DFT-HSE06 predicts that the gold–iron complex (Au_Si–Fe_i) in c-Si (q = -1, S = 2, approx. Cs point group) (remark: the ground state is unsure) has a summed spin population Σρ(Au) of 0.12 electrons, a summed spin population Σρ(Fe) of 3.00 electrons and a summed spin population Σρ(Si) of 0.89 electrons.